Within r²SCAN, Ni8La2P (Amm2) (remark: the magnetic order is undecided) is found to have a largest atomic moment of 0.33 μB, a magnetisation of 0.00 T, a size of the spin polarisation at Fermi level of 0.0 % and a lead of parallel spins over the best other order of -1 meV per magnetic atom. NiFeSiP (P2_1/m) was studied in r²SCAN, where its formation energy equals -0.40 eV per atom. Within r²SCAN, Y2ScCu3Al3 (Amm2) is found to have a volume of 18.2 Å³ per atom. Within PBEsol+DMFT at 1200 K, paramagnetic, CrRuSbO6 (P42nm) (double counting: following, kelvin: 1200) is found to have a paramagnet's gap by DMFT of 0.5 eV, a paramagnet's largest lasting local moment along one axis by DMFT of 2.9 μB and a largest instantaneous local moment along one axis by DMFT of 3.11 μB.